Calculated properties

When Hg3O5Te (P63mc) is calculated with r²SCAN+rVV10, the density is 9.17 g cm⁻³ and the cohesive energy per atom is 2.67 eV atom⁻¹. When As4La3Sc (P63/mmc) is calculated with r²SCAN+rVV10, the V/N is 27 Å3/atom.